Crystal	Functional	Remark	Result
(HfO2)0.883(La2O3)0.117 glass	r2SCAN+rVV10	a learned potential made the glass	vibrational specific heat (harmonic, T = 500 K) 0.325 J g⁻¹ K⁻¹; vibrational specific heat (harmonic, T = 600 K) 0.335 J g⁻¹ K⁻¹
amorphous In54Sn40Si6 oxide	r2SCAN+rVV10	a learned potential made the glass	vibrational specific heat (harmonic, T = 500 K) 0.438 J g⁻¹ K⁻¹; vibrational specific heat (harmonic, T = 600 K) 0.453 J g⁻¹ K⁻¹
Ni54Co27Zr19 glass	r²SCAN	a learned potential made the glass	vibrational specific heat (harmonic, T = 500 K) 0.374 J g⁻¹ K⁻¹; vibrational specific heat (harmonic, T = 600 K) 0.377 J g⁻¹ K⁻¹
amorphous Sb11Se89	r2SCAN+rVV10	a learned potential made the glass	vibrational specific heat (harmonic, T = 500 K) 0.294 J g⁻¹ K⁻¹; vibrational specific heat (harmonic, T = 600 K) 0.295 J g⁻¹ K⁻¹
amorphous Ta48Ti26W26 oxide	r2SCAN+rVV10	a learned potential made the glass	vibrational specific heat (harmonic, T = 500 K) 0.407 J g⁻¹ K⁻¹; vibrational specific heat (harmonic, T = 600 K) 0.422 J g⁻¹ K⁻¹
Co62Zr16B22 glass	r²SCAN	a learned potential made the glass	vibrational specific heat (harmonic, T = 100 K) 0.214 J g⁻¹ K⁻¹; vibrational specific heat (harmonic, T = 150 K) 0.297 J g⁻¹ K⁻¹; vibrational specific heat (harmonic, T = 200 K) 0.348 J g⁻¹ K⁻¹; vibrational specific heat (harmonic, T = 250 K) 0.380 J g⁻¹ K⁻¹; vibrational specific heat (harmonic, T = 300 K) 0.401 J g⁻¹ K⁻¹; vibrational specific heat (harmonic, T = 400 K) 0.426 J g⁻¹ K⁻¹
amorphous Ge49In19Te32	r2SCAN+rVV10	a learned potential made the glass	vibrational specific heat (harmonic, T = 500 K) 0.250 J g⁻¹ K⁻¹; vibrational specific heat (harmonic, T = 600 K) 0.251 J g⁻¹ K⁻¹
amorphous Si58H42 at 1.881 g/cm³	r2SCAN+rVV10	a learned potential made the glass	vibrational specific heat (harmonic, T = 100 K) 0.336 J g⁻¹ K⁻¹; vibrational specific heat (harmonic, T = 150 K) 0.521 J g⁻¹ K⁻¹; vibrational specific heat (harmonic, T = 200 K) 0.683 J g⁻¹ K⁻¹; vibrational specific heat (harmonic, T = 250 K) 0.812 J g⁻¹ K⁻¹; vibrational specific heat (harmonic, T = 300 K) 0.911 J g⁻¹ K⁻¹; vibrational specific heat (harmonic, T = 400 K) 1.04 J g⁻¹ K⁻¹
(B2O3)0.527(MgO)0.321(SiO2)0.153 glass	r2SCAN+rVV10	a learned potential made the glass	vibrational specific heat (harmonic, T = 100 K) 0.316 J g⁻¹ K⁻¹; vibrational specific heat (harmonic, T = 150 K) 0.484 J g⁻¹ K⁻¹; vibrational specific heat (harmonic, T = 200 K) 0.632 J g⁻¹ K⁻¹; vibrational specific heat (harmonic, T = 250 K) 0.760 J g⁻¹ K⁻¹; vibrational specific heat (harmonic, T = 300 K) 0.870 J g⁻¹ K⁻¹; vibrational specific heat (harmonic, T = 400 K) 1.05 J g⁻¹ K⁻¹
Fe72Co18P10 glass	r²SCAN	a learned potential made the glass; some cells are partly ordered	vibrational specific heat (harmonic, T = 100 K) 0.244 J g⁻¹ K⁻¹; vibrational specific heat (harmonic, T = 150 K) 0.333 J g⁻¹ K⁻¹; vibrational specific heat (harmonic, T = 200 K) 0.380 J g⁻¹ K⁻¹; vibrational specific heat (harmonic, T = 250 K) 0.406 J g⁻¹ K⁻¹; vibrational specific heat (harmonic, T = 300 K) 0.422 J g⁻¹ K⁻¹; vibrational specific heat (harmonic, T = 400 K) 0.439 J g⁻¹ K⁻¹
amorphous Hf72Si28 oxynitride with 50% N	r2SCAN+rVV10	a learned potential made the glass	vibrational specific heat (harmonic, T = 500 K) 0.347 J g⁻¹ K⁻¹; vibrational specific heat (harmonic, T = 600 K) 0.362 J g⁻¹ K⁻¹
amorphous Si75La11Mg8K6 oxide	r2SCAN+rVV10	a learned potential made the glass	vibrational specific heat (harmonic, T = 500 K) 0.809 J g⁻¹ K⁻¹; vibrational specific heat (harmonic, T = 600 K) 0.856 J g⁻¹ K⁻¹
amorphous In66Si22Ge12 oxide	r2SCAN+rVV10	a learned potential made the glass	vibrational specific heat (harmonic, T = 500 K) 0.495 J g⁻¹ K⁻¹; vibrational specific heat (harmonic, T = 600 K) 0.514 J g⁻¹ K⁻¹
(HfO2)0.608(SiO2)0.287(Al2O3)0.105 glass	r2SCAN+rVV10	a learned potential made the glass	vibrational specific heat (harmonic, T = 500 K) 0.438 J g⁻¹ K⁻¹; vibrational specific heat (harmonic, T = 600 K) 0.458 J g⁻¹ K⁻¹
amorphous Sn36In28Zn18Zr18 oxide	r2SCAN+rVV10	a learned potential made the glass	vibrational specific heat (harmonic, T = 500 K) 0.464 J g⁻¹ K⁻¹; vibrational specific heat (harmonic, T = 600 K) 0.478 J g⁻¹ K⁻¹
(Bi2O3)0.595(SiO2)0.276(Nb2O5)0.129 glass	r2SCAN+rVV10	a learned potential made the glass	vibrational specific heat (harmonic, T = 100 K) 0.144 J g⁻¹ K⁻¹; vibrational specific heat (harmonic, T = 150 K) 0.194 J g⁻¹ K⁻¹; vibrational specific heat (harmonic, T = 200 K) 0.232 J g⁻¹ K⁻¹; vibrational specific heat (harmonic, T = 250 K) 0.259 J g⁻¹ K⁻¹; vibrational specific heat (harmonic, T = 300 K) 0.280 J g⁻¹ K⁻¹; vibrational specific heat (harmonic, T = 400 K) 0.306 J g⁻¹ K⁻¹
(Ta2O5)0.496(Lu2O3)0.185(SiO2)0.319 glass	r2SCAN+rVV10	a learned potential made the glass	vibrational specific heat (harmonic, T = 500 K) 0.370 J g⁻¹ K⁻¹; vibrational specific heat (harmonic, T = 600 K) 0.385 J g⁻¹ K⁻¹
(In2O3)0.325(Al2O3)0.248(SnO2)0.291(Ga2O3)0.137 glass	r2SCAN+rVV10	a learned potential made the glass	vibrational specific heat (harmonic, T = 500 K) 0.526 J g⁻¹ K⁻¹; vibrational specific heat (harmonic, T = 600 K) 0.545 J g⁻¹ K⁻¹
(ZrO2)0.5(TiO2)0.33(WO3)0.17 glass	r2SCAN+rVV10	a learned potential made the glass	vibrational specific heat (harmonic, T = 100 K) 0.178 J g⁻¹ K⁻¹; vibrational specific heat (harmonic, T = 150 K) 0.278 J g⁻¹ K⁻¹; vibrational specific heat (harmonic, T = 200 K) 0.356 J g⁻¹ K⁻¹; vibrational specific heat (harmonic, T = 250 K) 0.415 J g⁻¹ K⁻¹; vibrational specific heat (harmonic, T = 300 K) 0.458 J g⁻¹ K⁻¹; vibrational specific heat (harmonic, T = 400 K) 0.514 J g⁻¹ K⁻¹
amorphous Si92P8 oxide	r2SCAN+rVV10	a learned potential made the glass	vibrational specific heat (harmonic, T = 100 K) 0.264 J g⁻¹ K⁻¹; vibrational specific heat (harmonic, T = 150 K) 0.411 J g⁻¹ K⁻¹; vibrational specific heat (harmonic, T = 200 K) 0.536 J g⁻¹ K⁻¹; vibrational specific heat (harmonic, T = 250 K) 0.642 J g⁻¹ K⁻¹; vibrational specific heat (harmonic, T = 300 K) 0.732 J g⁻¹ K⁻¹; vibrational specific heat (harmonic, T = 400 K) 0.871 J g⁻¹ K⁻¹
Si62H38 glass (at.%, 1.868 g/cc)	r2SCAN+rVV10	a learned potential made the glass	vibrational specific heat (harmonic, T = 100 K) 0.336 J g⁻¹ K⁻¹; vibrational specific heat (harmonic, T = 150 K) 0.520 J g⁻¹ K⁻¹; vibrational specific heat (harmonic, T = 200 K) 0.675 J g⁻¹ K⁻¹; vibrational specific heat (harmonic, T = 250 K) 0.797 J g⁻¹ K⁻¹; vibrational specific heat (harmonic, T = 300 K) 0.888 J g⁻¹ K⁻¹; vibrational specific heat (harmonic, T = 400 K) 1.01 J g⁻¹ K⁻¹
As10Te30Se60 glass (at.%)	r2SCAN+rVV10	a learned potential made the glass	vibrational specific heat (harmonic, T = 500 K) 0.264 J g⁻¹ K⁻¹; vibrational specific heat (harmonic, T = 600 K) 0.265 J g⁻¹ K⁻¹
(ZrO2)0.53(TiO2)0.47 glass	r2SCAN+rVV10	a learned potential made the glass	vibrational specific heat (harmonic, T = 500 K) 0.644 J g⁻¹ K⁻¹; vibrational specific heat (harmonic, T = 600 K) 0.667 J g⁻¹ K⁻¹
(SiO2)0.647(Al2O3)0.198(CaO)0.156 glass	r2SCAN+rVV10	a learned potential made the glass; the cells have voids	vibrational specific heat (harmonic, T = 100 K) 0.271 J g⁻¹ K⁻¹; vibrational specific heat (harmonic, T = 150 K) 0.426 J g⁻¹ K⁻¹; vibrational specific heat (harmonic, T = 200 K) 0.554 J g⁻¹ K⁻¹; vibrational specific heat (harmonic, T = 250 K) 0.660 J g⁻¹ K⁻¹; vibrational specific heat (harmonic, T = 300 K) 0.748 J g⁻¹ K⁻¹; vibrational specific heat (harmonic, T = 400 K) 0.877 J g⁻¹ K⁻¹
Si5P15Te50S30 glass	r2SCAN+rVV10	a learned potential made the glass; the alloy has partly unmixed	vibrational specific heat (harmonic, T = 500 K) 0.303 J g⁻¹ K⁻¹; vibrational specific heat (harmonic, T = 600 K) 0.306 J g⁻¹ K⁻¹
In20Te80 glass (at.%)	r2SCAN+rVV10	a learned potential made the glass	vibrational specific heat (harmonic, T = 100 K) 0.168 J g⁻¹ K⁻¹; vibrational specific heat (harmonic, T = 150 K) 0.184 J g⁻¹ K⁻¹; vibrational specific heat (harmonic, T = 200 K) 0.190 J g⁻¹ K⁻¹; vibrational specific heat (harmonic, T = 250 K) 0.194 J g⁻¹ K⁻¹; vibrational specific heat (harmonic, T = 300 K) 0.195 J g⁻¹ K⁻¹; vibrational specific heat (harmonic, T = 400 K) 0.197 J g⁻¹ K⁻¹
Ag5Sb32Se63 glass	r2SCAN+rVV10	a learned potential made the glass	vibrational specific heat (harmonic, T = 100 K) 0.205 J g⁻¹ K⁻¹; vibrational specific heat (harmonic, T = 150 K) 0.233 J g⁻¹ K⁻¹; vibrational specific heat (harmonic, T = 200 K) 0.246 J g⁻¹ K⁻¹; vibrational specific heat (harmonic, T = 250 K) 0.252 J g⁻¹ K⁻¹; vibrational specific heat (harmonic, T = 300 K) 0.256 J g⁻¹ K⁻¹; vibrational specific heat (harmonic, T = 400 K) 0.260 J g⁻¹ K⁻¹
(Al2O3)0.283(GeO2)0.553(SiO2)0.132(Ga2O3)0.033 glass	r2SCAN+rVV10	a learned potential made the glass	vibrational specific heat (harmonic, T = 100 K) 0.223 J g⁻¹ K⁻¹; vibrational specific heat (harmonic, T = 150 K) 0.348 J g⁻¹ K⁻¹; vibrational specific heat (harmonic, T = 200 K) 0.451 J g⁻¹ K⁻¹; vibrational specific heat (harmonic, T = 250 K) 0.535 J g⁻¹ K⁻¹; vibrational specific heat (harmonic, T = 300 K) 0.602 J g⁻¹ K⁻¹; vibrational specific heat (harmonic, T = 400 K) 0.696 J g⁻¹ K⁻¹
(HfO2)0.388(ZrO2)0.362(La2O3)0.131(Nb2O5)0.119 glass	r2SCAN+rVV10	a learned potential made the glass	vibrational specific heat (harmonic, T = 100 K) 0.155 J g⁻¹ K⁻¹; vibrational specific heat (harmonic, T = 150 K) 0.230 J g⁻¹ K⁻¹; vibrational specific heat (harmonic, T = 200 K) 0.286 J g⁻¹ K⁻¹; vibrational specific heat (harmonic, T = 250 K) 0.328 J g⁻¹ K⁻¹; vibrational specific heat (harmonic, T = 300 K) 0.358 J g⁻¹ K⁻¹; vibrational specific heat (harmonic, T = 400 K) 0.396 J g⁻¹ K⁻¹
Si60B40 glass (at.%, 2.215 g/cc)	r2SCAN+rVV10	a learned potential made the glass	vibrational specific heat (harmonic, T = 500 K) 1.02 J g⁻¹ K⁻¹; vibrational specific heat (harmonic, T = 600 K) 1.06 J g⁻¹ K⁻¹
(ZnO)0.59(SiO2)0.21(WO3)0.2 glass	r2SCAN+rVV10	a learned potential made the glass	vibrational specific heat (harmonic, T = 500 K) 0.528 J g⁻¹ K⁻¹; vibrational specific heat (harmonic, T = 600 K) 0.549 J g⁻¹ K⁻¹
amorphous Ta69Si31 oxide	r2SCAN+rVV10	a learned potential made the glass	vibrational specific heat (harmonic, T = 500 K) 0.415 J g⁻¹ K⁻¹; vibrational specific heat (harmonic, T = 600 K) 0.433 J g⁻¹ K⁻¹